The reaction OH* + CF3C2H4SH → C3H4F3S* + H2O on model SiOCH: methylated a-SiO₂, 2.8 Si-CH₃ nm⁻², 1.4 OH nm⁻² (1.45 nm² cell, gas at 10 Pa) was studied in transition-state theory on r2SCAN+rVV10 (remark: this method missed its lab check on sticking probabilities; one patch of a glass that a learned potential made; the slab may have a lower form), where its Arrhenius activation energy of the reaction from the adsorbed state (250 °C) equals 1.62 eV, its log10 of the prefactor of the reaction from the adsorbed state in s⁻¹ (250 °C) equals 11.7, its log10 of the rate constant of the reaction from the adsorbed state in s⁻¹ (250 °C) equals -3.8, its log10 of the reverse rate constant in s⁻¹ (250 °C) equals 3.4 and its log10 of the reaction probability per collision (250 °C) equals -15.2.

gas-phase NH₂⁺ formation via e⁻ + GeCl₃(NH₂) → GeCl₃ + NH₂⁺ + 2e⁻ was studied in CCSD(T)//ωB97X-D3(BJ) (remark: not checked against measurements), where its thermochemical threshold energy at 0 K equals 14.78 eV.

Within rev-vdW-DF2, an ordered monolayer of the thiol C6H6S (R-SH → RS* + H*, R = phenyl, H* on a surface anion) on bare monoclinic ZrO2(-111) (remark: not checked against measurements; a small difference, which magnifies errors; at one density or more, protons moved, so the layer isn't quite the equation's product) is found to have a reaction energy per added molecule (on going from 2.25 to 4.51 per nm², negative if favourable) of -0.7 eV.

Within ωB97M-V//PBE0-D3(BJ), the gas-phase reaction SiH2Cl2 → SiCl2 + H2 is found to have a reaction enthalpy at 298 K of 140.0 kJ/mol, a Gibbs energy of reaction at 298 K and 1 bar of 103 kJ/mol, a Gibbs energy of reaction at 500 K and 1 bar of 77 kJ/mol and a Gibbs energy of reaction at 700 K and 1 bar of 50 kJ/mol.

Within r2SCAN ΔSCF, a Zn atom (neighbours O at 1.96, 2.04, 2.08 and 2.09 Å; H at 1.73 Å; nearest metal Zn at 2.60 Å; 1.73 Å from the defect) at interstitial H (charge -1; as H on metal; nearest metals Zn at 1.7 Å, Zn at 1.7 Å, Zn at 1.8 Å, Zn at 2.8 Å and In at 3.2 Å) in amorphous In-Zn oxide (In:Zn = 1:2) (remark: not checked against measurements; a learned potential made the glass; it may ionize in a larger cell; usually not the lowest form at this charge; without the cell's charged background, about 0.2 eV higher per unit of positive charge) is found to have a core-level Zn 2p binding-energy shift (relative to its element's mean in the defect-free film) of -0.35 eV.

Within PBE0-D3(BJ)//ωB97X-D3(BJ), the TiHF + F⁻ channel of DEA to gaseous TiHF₂ (remark: not checked against measurements) is found to have a thermochemical threshold energy at 0 K of 3.02 eV.

F interstitial at the (111) coherent twin boundary in cubic copper (Fm3̄m, No. 225) was studied in PBEsol on r2SCAN geometries (remark: not checked against measurements), where its segregation energy (on the lowest site in the fault, negative if bound) equals -0.118 eV.

The reaction Cu* + Hhfac(g) → Cu vacancy holding 1 H + Cu(hfac)(g) at a top Cu atom (originally bonded to 1 O) on bare Cu2O(111) (1.24 nm² cell) was studied in HSE06-D3(BJ)//r2SCAN+rVV10 (remark: r2SCAN+rVV10 missed its lab check on which materials etch; its electronic state is in doubt), where its overall reaction energy per atom removed equals 2.38 eV.

The vacancy-Na pair (VO–NaZn) in B4 zinc(II) oxide (charge +1, atom: O with 3 Zn at 1.91 to 1.92 Å and 1 Na at 2.16 Å, 2.2 Å from the defect) was studied in DFT (r2SCAN), where its Bader charge of O (ground state) equals -1.29 e and its change in the Bader charge of O (from the perfect crystal) equals -0.02 e.

an isolated neutral F–Al atom pair (lowest electronic state found, relative to the separate atoms) was studied in scalar-relativistic LDA (remark: not checked against measurements), where its interaction energy (0.1 Å apart) equals 8843.1 eV, its interaction energy (0.125 Å apart) equals 6206.5 eV, its interaction energy (0.15 Å apart) equals 4587.5 eV, its interaction energy (0.2 Å apart) equals 2766.7 eV, its interaction energy (0.25 Å apart) equals 1782.1 eV and its interaction energy (0.3 Å apart) equals 1185.0 eV.

a single substitutional N impurity in the surface plane of Rh(100) (N relaxes off the site) was studied in RPBE on rescaled rev-vdW-DF2 geometries (remark: the same calculation in rev-vdW-DF2 missed its lab check on pure metals), where its substitution energy (N taken from gaseous NH3 minus 3/2 H2, Rh returned to solid Rh) equals 1.23 eV and its segregation energy (from the like site 3.7 Å deep, negative if this site is favored) equals -2.52 eV.

Within r2SCAN+rVV10, the reaction N-H* + Ru(EtCp)2 → N-Ru(EtCp)* + EtCpH (Ru(EtCp)2 = bis(ethylcyclopentadienyl)ruthenium) on amorphous Si3N4 with 4.3 NH2 and 4.3 NH per nm² (1.16 nm² cell) (remark: not checked against measurements; its edge-sharing tetrahedra may be unusually reactive; one patch of a glass that a learned potential made; the slab has a lower form) is found to have a reaction energy (from the separated reactants to the adsorbed products) of 1.08 eV, a reaction energy (from the separated reactants to the separated products) of 1.74 eV and a desorption energy of the gaseous product of 0.66 eV.